DFT results

According to HSE, Al replacing Ge in Cu2ZnGeSe2S2 (space group Pmn2_1) has a (0/-) acceptor level above the valence band of 0.06 eV and a (0/-) acceptor level below the conduction band of 1.40 eV. According to r²SCAN with HSE06 band edges, interstitial H in Ba2TiSnO6 (space group Fm-3m) (remark: further charges may be stable) has a no-phonon line energy for hole trapping by the defect in charge state 0 of 3.62 eV, a lattice reorganization energy λ (h⁺ capture, initial q = 0) of 0.86 eV, a mean phonon energy of the q → q + 1 hole-capture transition with q = 0 of 84 meV, a lower-bound Huang-Rhys factor for capture of a hole by the defect with charge 0 of 10.1, a ΔEb (classical, nonradiative hole capture, q = 0) of 2.23 eV and a free-to-bound emission peak (radiative hole capture, initial q = 0) of 2.76 eV.